Relaxed structures from a DFT study of Co on Al's site in GaAl3P4 (P-43m)

They can include metastable forms and reference structures, such as a clean host or a free molecule. Learned potentials proposed many of the starting structures, and made any amorphous part.

A periodic cell (Al17CoGa6P24, atomic moments summing to 3.2 μB), relaxed in HSE06:
48
Lattice="-5.4726 -5.4726 5.4726 -5.4726 5.4726 5.4726 -5.4726 0 -10.9453" pbc="T T T"
Al -8.196 0.003 -8.211
P -6.804 1.38 -6.864
Al -8.23 -2.733 -5.463
Ga -5.479 -0.007 -5.473
Al -8.191 2.74 -5.481
Ga -10.94 5.467 -5.473
P -9.621 -4.089 -4.076
P -12.273 -1.38 -4.078
P -6.856 -1.374 -4.098
P -9.57 1.375 -4.112
P -4.107 1.366 -4.105
Co -10.95 -2.738 -2.734
Al -5.479 -2.737 -2.734
Al -13.67 0 -2.733
Al -8.223 -0.001 -2.74
Al -2.737 0.003 -2.737
Al -10.947 2.736 -2.737
Al -5.475 2.735 -2.737
P -6.853 -4.105 -1.371
P -15.037 -1.373 -1.374
P -9.62 -1.382 -1.394
P -4.102 -1.372 -1.371
P -12.324 1.377 -1.36
P -6.848 1.366 -1.37
P -9.576 4.097 -1.365
Al -8.228 -2.738 -0.011
Ga -10.946 0.006 -0.001
Ga -5.473 -0.001 -0.002
Al -8.211 2.731 0.003
P -12.315 -1.361 1.371
P -6.848 -1.373 1.362
P -9.575 1.369 1.378
P -4.097 1.368 1.371
P -6.844 4.101 1.37
Al -5.474 -2.738 2.736
Al -13.698 0.003 2.737
Al -8.21 -0.007 2.737
Al -5.468 2.736 2.735
P -6.84 -4.106 4.106
P -9.573 -1.375 4.111
P -4.106 -1.363 4.102
P -6.845 1.369 4.095
Al -8.192 -2.738 5.485
Ga -10.948 0 5.472
Ga -5.474 0.005 5.472
Al -8.21 2.731 5.47
P -9.574 1.366 6.842
P -6.844 4.098 6.837

A periodic cell (Al17CoGa6P24, charge +1, atomic moments summing to 2.6 μB), relaxed in HSE06:
48
Lattice="-5.4726 -5.4726 5.4726 -5.4726 5.4726 5.4726 -5.4726 0 -10.9453" pbc="T T T"
P -6.834 -1.346 -9.572
P -9.54 -1.346 -6.855
P -6.84 1.478 -6.822
Al -8.163 -2.717 -5.516
Ga -10.926 -0.027 -5.477
Ga -5.435 0.034 -5.474
Al -8.257 2.773 -5.431
P -9.579 -4.006 -4.119
P -6.83 -1.358 -4.121
P -9.595 1.347 -4.089
P -4.111 1.379 -4.076
Al -8.234 -0.045 -2.757
Co -10.939 -2.74 -2.741
Al -13.666 -0.038 -2.722
Al -2.732 -0.006 -2.734
Al -10.948 2.748 -2.736
Al -5.511 2.728 -2.722
P -6.833 -4.092 -1.359
P -4.092 -1.38 -1.369
P -12.298 1.348 -1.387
P -6.877 1.325 -1.372
P -9.58 4.123 -1.379
P -9.608 -1.465 -1.339
Al -8.182 -2.762 0.043
Ga -10.972 -0.023 0.009
Ga -5.475 -0.016 -0.005
Al -8.213 2.733 -0.014
P -6.834 -1.371 1.38
P -12.35 -1.35 1.393
P -9.571 1.353 1.353
P -4.117 1.378 1.357
P -6.851 4.091 1.369
Al -5.438 -2.734 2.719
Al -8.215 -0.012 2.737
Al -2.716 0.054 2.701
Al -10.931 2.732 2.731
Al -5.489 2.726 2.743
Al -13.699 0.054 2.76
P -6.831 -4.087 4.081
P -9.592 -1.377 4.092
P -6.854 1.349 4.123
P -4.123 4.112 4.111
Al -8.238 -2.76 5.433
Ga -5.496 -5.438 5.466
Ga -10.945 -0.011 5.475
Al -8.209 2.734 5.49
P -6.835 -1.463 6.833
P -9.551 1.334 6.848

A periodic cell (Al17CoGa6P24, charge +2), relaxed in DD-RSH-CAM with forces of up to 0.11 eV/Å left:
48
Lattice="-5.4726 -5.4726 5.4726 -5.4726 5.4726 5.4726 -5.4726 0 -10.9453" pbc="T T T"
P -6.83 1.407 -6.909
Al -8.231 -2.686 -5.481
Ga -10.934 0.009 -5.471
Ga -5.436 0.003 -5.481
Al -8.202 2.792 -5.471
P -6.857 -1.363 -4.11
P -9.568 1.391 -4.12
P -12.32 4.088 -4.095
P -9.623 -3.999 -3.97
P -12.276 -1.423 -4.033
Al -8.209 0.022 -2.791
Co -10.968 -2.737 -2.716
Al -13.678 0.018 -2.693
Al -2.733 -0.009 -2.738
Al -10.947 2.741 -2.729
Al -5.482 2.732 -2.72
P -9.615 -1.464 -1.479
P -4.101 -1.374 -1.379
P -6.862 1.351 -1.369
P -9.571 4.09 -1.37
P -15.045 -1.34 -1.349
P -12.334 1.392 -1.349
Al -8.201 -2.792 -0.016
Ga -10.954 0.003 -0.019
Ga -5.478 -0.01 0.001
Ga -0.033 0.01 0.021
Al -8.197 2.731 0.007
P -6.868 -1.391 1.346
P -9.584 -4.095 1.38
P -12.311 -1.347 1.378
P -9.554 1.34 1.351
P -4.131 1.379 1.384
P -6.84 4.098 1.377
Al -5.469 -2.746 2.705
Al -8.205 -0.025 2.734
Al -2.749 -0.006 2.689
Al -10.918 2.728 2.711
Al -13.679 0.007 2.786
Al -5.492 2.744 2.761
P -6.828 -4.092 4.097
P -9.555 -1.387 4.12
P -4.119 -1.358 4.091
P -12.283 1.371 4.089
P -6.857 1.351 4.108
Al -8.211 -2.792 5.482
Ga -10.94 -0.009 5.473
Al -8.213 2.729 5.462
P -9.553 1.352 6.835

A periodic cell (Al17CoGa6P24, charge +1, atomic moments summing to 1.7 μB), relaxed in DD-RSH-CAM:
48
Lattice="-5.4726 -5.4726 5.4726 -5.4726 5.4726 5.4726 -5.4726 0 -10.9453" pbc="T T T"
P -6.846 -1.359 -9.557
P -9.574 -1.376 -6.835
P -6.911 1.39 -6.805
Ga -10.949 -5.465 -5.46
Al -8.182 -2.74 -5.489
Ga -10.935 -0.003 -5.469
Ga -5.457 0.003 -5.482
Al -8.239 2.757 -5.442
P -9.519 -4.081 -4.111
P -6.837 -1.374 -4.11
P -9.59 1.373 -4.087
P -4.096 1.365 -4.095
Al -8.18 0.019 -2.774
Co -10.938 -2.754 -2.741
Al -5.462 -2.731 -2.733
Al -2.729 -0.007 -2.731
Al -10.944 2.751 -2.73
P -4.093 -1.374 -1.369
P -12.301 1.374 -1.383
P -6.845 1.376 -1.375
P -9.562 4.113 -1.384
P -9.501 -1.335 -1.329
Al -8.178 -2.783 0.018
Ga -10.958 0.003 0.004
Ga -5.477 -0.003 -0.005
Al -8.206 2.746 -0.007
P -12.307 -1.376 1.379
P -6.85 -1.368 1.375
P -9.558 1.375 1.372
P -4.12 1.363 1.377
P -6.842 4.095 1.379
Al -10.932 -2.741 2.737
Al -5.482 -2.735 2.743
Al -13.662 0.009 2.733
Al -8.21 -0.005 2.741
Al -2.75 0.007 2.732
Al -5.476 2.735 2.744
P -6.844 -4.098 4.108
P -9.567 -1.374 4.106
P -12.297 1.366 4.098
P -6.858 1.37 4.113
P -4.11 4.103 4.111
Al -8.231 -2.772 5.471
Ga -10.94 -0.002 5.479
Al -8.208 2.746 5.491
P -6.918 -1.342 6.84
P -9.578 1.385 6.854
Al -8.242 0.026 8.242

A periodic cell (Al17CoGa6P24, atomic moments summing to 2.2 μB), relaxed in DD-RSH-CAM with forces of up to 0.10 eV/Å left:
48
Lattice="-5.4726 -5.4726 5.4726 -5.4726 5.4726 5.4726 -5.4726 0 -10.9453" pbc="T T T"
P -9.559 -1.374 -6.835
P -6.919 1.362 -6.805
Al -8.194 -2.765 -5.484
Ga -10.945 -0.011 -5.467
Ga -5.462 0.002 -5.472
Al -8.239 2.757 -5.446
P -9.556 -4.104 -4.124
P -6.856 -1.38 -4.1
P -9.583 1.356 -4.082
P -12.309 4.103 -4.106
Co -10.933 -2.733 -2.742
Al -5.461 -2.73 -2.731
Al -8.214 -0.017 -2.717
Al -2.731 -0.002 -2.739
Al -10.945 2.742 -2.733
Al -5.478 2.725 -2.748
P -6.845 -4.089 -1.373
P -4.093 -1.369 -1.369
P -12.302 1.363 -1.388
P -6.846 1.371 -1.374
P -9.567 4.111 -1.382
P -9.561 -1.38 -1.331
Al -8.19 -2.72 0.014
Ga -16.404 0.006 -0.005
Ga -10.937 -0.001 0.003
Ga -5.473 0 0.001
Al -8.209 2.741 -0.005
P -9.562 -4.1 1.371
P -12.316 -1.374 1.378
P -6.831 -1.37 1.391
P -9.568 1.383 1.377
P -4.106 1.376 1.362
P -6.842 4.097 1.37
Al -5.467 -2.734 2.744
Al -13.678 0.021 2.72
Al -8.212 -0.001 2.733
Al -2.746 0 2.706
Al -5.478 2.728 2.732
P -6.845 -4.101 4.097
P -9.585 -1.375 4.082
P -6.853 1.368 4.106
P -4.112 4.087 4.092
Al -8.228 -2.739 5.445
Ga -10.945 0.005 5.466
Al -8.21 2.739 5.48
P -6.91 -1.382 6.829
P -9.574 1.377 6.849
Al -8.221 -0.001 8.213

A periodic cell (Al17CoGa6P24, charge -1, atomic moments summing to 2.8 μB), relaxed in DD-RSH-CAM:
48
Lattice="-5.4726 -5.4726 5.4726 -5.4726 5.4726 5.4726 -5.4726 0 -10.9453" pbc="T T T"
Al -8.204 -0.004 -8.18
P -6.858 1.346 -6.827
Al -8.216 -2.767 -5.463
Ga -5.486 0 -5.468
Al -8.206 2.704 -5.483
P -9.563 -4.125 -4.116
P -6.851 -1.387 -4.088
P -9.577 1.373 -4.09
Co -10.943 -2.731 -2.732
Al -5.486 -2.739 -2.725
Al -8.213 -0.004 -2.717
Al -2.738 0.001 -2.737
Al -10.948 2.736 -2.737
P -6.86 -4.106 -1.37
P -4.103 -1.374 -1.371
P -12.318 1.373 -1.383
P -6.836 1.383 -1.375
P -9.572 4.1 -1.371
P -9.553 -1.345 -1.348
Al -8.214 -2.708 -0.005
Ga -16.405 0.001 -0.006
Ga -10.944 -0.001 -0.002
Ga -5.473 0.003 0.004
Al -8.212 2.737 -0.003
P -9.561 -4.102 1.369
P -12.319 -1.39 1.367
P -6.843 -1.37 1.388
P -1.377 -1.371 1.37
P -9.58 1.386 1.381
P -4.088 1.367 1.37
P -6.846 4.1 1.37
Al -10.942 -2.737 2.722
Al -13.69 -0.004 2.707
Al -8.211 0.014 2.737
Al -5.465 2.734 2.724
Al -5.482 -2.737 2.75
P -6.86 -4.102 4.104
P -9.578 -1.371 4.085
P -4.103 -1.39 4.104
P -6.84 1.385 4.093
P -4.098 4.085 4.086
Al -8.206 -2.707 5.478
Ga -10.945 0.003 5.468
Ga -5.478 -0.005 5.476
Al -8.209 2.737 5.476
P -6.864 -1.35 6.826
P -9.585 1.383 6.849
Al -8.207 -0.006 8.188

A periodic cell (Al17CoGa6P24, charge -2, atomic moments summing to 2.6 μB), relaxed in DD-RSH-CAM:
48
Lattice="-5.4726 -5.4726 5.4726 -5.4726 5.4726 5.4726 -5.4726 0 -10.9453" pbc="T T T"
P -6.847 -1.37 -9.567
Al -8.21 0.006 -8.185
P -9.57 -1.384 -6.835
P -6.863 1.35 -6.828
Al -8.212 -2.78 -5.464
Ga -5.485 0.004 -5.473
Al -8.21 2.692 -5.481
P -9.561 -4.121 -4.114
P -6.852 -1.383 -4.092
P -9.575 1.367 -4.086
Co -10.95 -2.736 -2.738
Al -5.489 -2.732 -2.731
Al -8.206 -0.001 -2.709
Al -2.739 -0.014 -2.736
Al -10.948 2.719 -2.736
P -6.856 -4.103 -1.367
P -9.552 -1.353 -1.355
P -4.104 -1.378 -1.369
P -12.32 1.367 -1.383
P -6.831 1.387 -1.373
P -9.573 4.102 -1.379
Al -8.217 -2.703 -0.007
Ga -16.406 0.004 0
Ga -10.934 -0.001 -0.005
Ga -5.474 -0.008 0.004
Al -8.217 2.746 -0.01
P -9.562 -4.103 1.37
P -12.322 -1.384 1.36
P -6.841 -1.375 1.391
P -9.575 1.385 1.382
P -4.092 1.371 1.368
P -6.848 4.096 1.372
Al -10.948 -2.727 2.715
Al -13.683 0.005 2.711
Al -8.212 -0.005 2.737
Al -5.46 2.74 2.731
Al -5.473 -2.729 2.759
P -6.858 -4.105 4.103
P -9.583 -1.376 4.086
P -6.846 1.386 4.089
P -4.094 4.09 4.09
Al -8.202 -2.706 5.48
Ga -10.946 -0.009 5.469
Ga -5.483 0.003 5.475
Al -8.203 2.745 5.483
P -6.868 -1.349 6.822
P -9.588 1.387 6.845
Al -8.213 0.001 8.181

A periodic cell (Al17CoGa6P24, charge -4), relaxed in DD-RSH-CAM:
48
Lattice="-5.4726 -5.4726 5.4726 -5.4726 5.4726 5.4726 -5.4726 0 -10.9453" pbc="T T T"
P -6.84 -1.361 -9.555
Al -8.199 0.019 -8.161
P -6.829 1.386 -6.862
P -9.56 4.088 -6.85
P -9.554 -1.389 -6.825
Ga -10.926 -5.461 -5.47
Ga -5.496 0.022 -5.479
Al -8.191 2.658 -5.492
Al -8.213 -2.813 -5.437
P -9.613 -4.072 -4.088
P -12.294 -1.396 -4.092
P -6.852 -1.379 -4.086
P -9.576 1.367 -4.081
Co -10.951 -2.737 -2.725
Al -5.497 -2.742 -2.74
Al -8.227 -0.009 -2.685
Al -2.735 -0.028 -2.728
Al -10.939 2.706 -2.724
P -6.863 -4.1 -1.368
P -9.58 -1.39 -1.387
P -4.105 -1.386 -1.367
P -12.324 1.36 -1.391
P -6.836 1.392 -1.377
P -9.57 4.119 -1.387
Al -8.237 -2.687 -0.024
Ga -10.924 -0.007 -0.02
Ga -5.471 -0.009 0.002
Al -8.232 2.743 -0.026
P -9.558 -4.105 1.375
P -12.335 -1.378 1.357
P -6.836 -1.378 1.39
P -9.569 1.379 1.385
P -4.086 1.373 1.366
P -6.854 4.091 1.368
Al -10.963 -2.728 2.699
Al -13.704 0.049 2.679
Al -8.204 -0.025 2.746
Al -5.457 2.758 2.731
Al -5.467 -2.709 2.765
P -6.862 -4.102 4.098
P -9.595 -1.38 4.084
P -6.847 1.387 4.087
Al -8.189 -2.664 5.49
Ga -10.948 -0.01 5.472
Ga -5.492 -0.016 5.484
Al -8.195 2.767 5.49
P -9.581 1.385 6.847
Al -8.196 -0.041 8.151

A periodic cell (Al17CoGa6P24, charge -3, atomic moments summing to 2.4 μB), relaxed in DD-RSH-CAM with forces of up to 0.11 eV/Å left:
48
Lattice="-5.4726 -5.4726 5.4726 -5.4726 5.4726 5.4726 -5.4726 0 -10.9453" pbc="T T T"
P -6.847 -1.369 -9.568
Al -8.206 0 -8.183
P -9.572 -1.386 -6.837
P -6.865 1.353 -6.826
Al -8.21 -2.768 -5.467
Ga -5.489 0 -5.473
Al -8.21 2.706 -5.48
P -9.557 -4.114 -4.117
P -6.853 -1.387 -4.086
P -9.573 1.373 -4.082
Co -10.951 -2.736 -2.738
Al -5.482 -2.74 -2.725
Al -8.214 -0.008 -2.71
Al -2.739 0.005 -2.736
Al -10.948 2.731 -2.734
P -6.856 -4.105 -1.368
P -9.553 -1.361 -1.354
P -4.099 -1.373 -1.374
P -12.316 1.365 -1.385
P -6.837 1.385 -1.374
P -9.572 4.104 -1.376
Al -8.212 -2.712 -0.002
Ga -16.404 0.005 0.001
Ga -10.934 -0.009 -0.008
Ga -5.476 -0.002 0.002
Al -8.215 2.738 -0.004
P -9.568 -4.1 1.368
P -12.322 -1.385 1.366
P -6.843 -1.373 1.392
P -9.58 1.385 1.379
P -4.093 1.369 1.37
P -6.852 4.099 1.375
Al -10.943 -2.735 2.723
Al -5.476 -2.736 2.748
Al -13.688 0.002 2.709
Al -8.211 0.014 2.736
Al -5.469 2.733 2.725
P -6.854 -4.099 4.103
P -9.578 -1.372 4.082
P -6.845 1.387 4.093
P -4.098 4.087 4.088
Al -8.208 -2.712 5.474
Ga -10.944 -0.004 5.473
Ga -5.476 0.004 5.478
Al -8.207 2.741 5.477
P -6.865 -1.352 6.817
P -9.581 1.383 6.846
Al -8.206 -0.009 8.183

A periodic cell (Al17CoGa6P24, atomic moments summing to 3.4 μB), relaxed in DD-RSH-CAM:
48
Lattice="-5.4726 -5.4726 5.4726 -5.4726 5.4726 5.4726 -5.4726 0 -10.9453" pbc="T T T"
Al -8.197 -0.006 -8.208
P -6.85 1.347 -6.819
Al -8.219 -2.743 -5.473
Ga -5.482 -0.004 -5.461
Al -8.204 2.734 -5.473
P -9.572 -4.122 -4.117
P -6.857 -1.387 -4.09
P -9.577 1.377 -4.103
P -4.101 1.365 -4.093
Co -10.947 -2.74 -2.737
Al -5.481 -2.738 -2.726
Al -13.678 0.005 -2.733
Al -8.215 0.005 -2.747
Al -2.737 -0.006 -2.736
Al -10.948 2.737 -2.736
Al -5.471 2.734 -2.735
P -6.858 -4.103 -1.374
P -4.104 -1.374 -1.371
P -12.318 1.376 -1.371
P -6.848 1.373 -1.37
P -9.578 4.096 -1.365
P -9.568 -1.34 -1.342
Al -8.219 -2.743 0.005
Ga -10.948 0.006 0.011
Ga -5.471 0.001 0.001
Al -8.213 2.735 0.003
P -12.316 -1.38 1.378
P -6.851 -1.37 1.375
P -9.578 1.382 1.383
P -4.09 1.372 1.373
P -6.844 4.098 1.37
Al -5.477 -2.738 2.735
Al -13.696 -0.007 2.732
Al -8.21 0.009 2.736
Al -5.468 2.735 2.726
P -6.847 -4.107 4.097
P -9.571 -1.37 4.096
P -4.105 -1.38 4.096
P -6.842 1.382 4.089
P -4.092 4.088 4.088
Al -8.199 -2.738 5.469
Ga -10.947 0.001 5.471
Ga -5.473 0.006 5.462
Al -8.208 2.735 5.469
P -6.851 -1.339 6.821
P -9.575 1.376 6.842
P -6.842 4.098 6.837
Ga -10.934 -0.003 10.935

A periodic cell (Al17CoGa6P24, charge +1, atomic moments summing to 2.8 μB), relaxed in DD-RSH-CAM:
48
Lattice="-5.4726 -5.4726 5.4726 -5.4726 5.4726 5.4726 -5.4726 0 -10.9453" pbc="T T T"
P -9.562 -1.366 -6.843
P -6.885 1.361 -6.765
Al -8.193 -2.738 -5.493
Ga -5.456 -0.005 -5.462
Al -8.235 2.767 -5.435
P -9.559 -4.101 -4.134
P -6.855 -1.384 -4.095
P -9.586 1.361 -4.086
P -4.099 1.362 -4.084
P -12.309 4.105 -4.101
Co -10.953 -2.742 -2.754
Al -13.688 0.008 -2.711
Al -8.22 -0.019 -2.75
Al -2.728 -0.013 -2.738
Al -10.946 2.744 -2.731
Al -5.482 2.722 -2.734
P -6.846 -4.092 -1.373
P -4.096 -1.372 -1.369
P -12.306 1.37 -1.378
P -6.863 1.356 -1.369
P -9.571 4.105 -1.375
P -9.579 -1.38 -1.312
Al -8.196 -2.758 0.028
Ga -10.95 0.006 0.014
Ga -5.472 -0.005 -0.001
Al -8.213 2.734 -0.001
P -12.317 -1.367 1.39
P -6.842 -1.369 1.38
P -9.572 1.378 1.38
P -4.101 1.377 1.364
P -6.841 4.094 1.365
Al -5.461 -2.732 2.729
Al -13.688 0.014 2.744
Al -8.21 0.002 2.733
Al -2.729 0.01 2.705
Al -10.935 2.736 2.748
Al -5.474 2.735 2.725
P -6.831 -4.105 4.083
P -9.579 -1.371 4.088
P -6.847 1.378 4.09
P -4.101 4.091 4.095
Al -8.221 -2.771 5.431
Ga -10.946 -0.001 5.47
Ga -5.468 0.009 5.457
Al -8.202 2.738 5.472
P -6.902 -1.336 6.78
P -9.565 1.372 6.838
Ga -10.943 0 10.934

A periodic cell (Al17CoGa6P24, charge +2), relaxed in r2SCAN with forces of up to 0.11 eV/Å left:
48
Lattice="-5.4726 -5.4726 5.4726 -5.4726 5.4726 5.4726 -5.4726 0 -10.9453" pbc="T T T"
P -6.738 1.485 -6.939
P -9.588 4.116 -6.814
Al -8.227 -2.682 -5.475
Ga -10.903 -0.007 -5.473
Ga -5.42 0.021 -5.482
Al -8.191 2.786 -5.469
P -6.838 -1.352 -4.127
P -9.563 1.373 -4.127
P -9.697 -3.984 -4.003
P -12.199 -1.476 -3.994
Al -8.212 -0.002 -2.783
Co -10.944 -2.725 -2.728
Al -13.675 -0.009 -2.685
Al -2.735 -0.005 -2.742
Al -10.944 2.735 -2.736
Al -5.488 2.732 -2.706
P -9.69 -1.469 -1.47
P -6.83 -4.088 -1.384
P -4.092 -1.379 -1.379
P -6.862 1.332 -1.366
P -9.581 4.098 -1.364
P -12.332 1.38 -1.346
Al -8.215 -2.779 -0.008
Ga -10.996 -0.001 0.004
Ga -5.465 -0.02 -0.01
Ga -0.068 0.016 0.001
Al -8.203 2.72 -0.001
P -6.852 -1.379 1.341
P -9.563 1.332 1.35
P -9.586 -4.088 1.382
P -12.331 -1.339 1.397
P -4.12 1.382 1.377
P -6.848 4.091 1.372
Al -5.454 -2.744 2.702
Al -8.21 -0.034 2.736
Al -2.713 0.033 2.684
Al -10.927 2.735 2.709
Al -13.71 0.029 2.788
Al -5.496 2.729 2.762
P -6.836 -4.085 4.088
P -9.566 -1.38 4.13
P -4.092 -1.34 4.08
P -6.857 1.331 4.128
Al -8.202 -2.776 5.483
Ga -10.954 -0.016 5.474
Al -8.22 2.721 5.473
P -9.553 1.325 6.839
P -6.841 4.096 6.842
